Calculated properties

With HSE12s, we obtain for VGeS4 (space group I41md) (remark: doubtful: the cell and its end members may not have kept one structure) a VS2–GeS2 mixing energy (P42/mnm endmembers as reference) of -6.147 meV atom⁻¹.